Computed values

- Nb₆WC₂O₅ (P3m1): GGA-PBEsol volume 12 Å³/atom
- MoSe2, sheet, +3% biaxial strain in its plane: Stillinger-Weber (force field) strain energy E_s 22.46 meV per atom, mean in-plane 2D stress (positive = tensile) 3.549 N/m
- Hg₂AsI (P3m1): SevenNet-0 (machine-learned potential) (remark: without LO-TO splitting) ω_max(Γ) 97 cm^-1
- ordered Mo₀.₂₅W₀.₇₅S₀.₅Se₁.₅, atomically thin sheet: PW91 (remark: doubtful) EA 3.9 eV
- ordered LuGa₀.₅Al₀.₅O₃ (Cm): LDA (remark: doubtful: it includes the strain energy of another functional's geometry) formation enthalpy -3.2 eV per atom
- AlBNP (P-6m2): LDA (remark: doubtful: it includes the strain energy of another functional's geometry) formation enthalpy 1.2 eV per atom
- Hf₃SnO₈ (C2/c): LDA volume 11 Å³/atom
- Sr₃MgNb₂O₉ (P-3m1), -0.5% uniaxial strain along [11-20]: SevenNet-l3i5 (machine-learned potential) volume 13 Å³/atom